Calculated properties

Within DFT-PBEsol, NbIrNi4 in F-43m is found to have a volume of 11.8 Å³ per atom.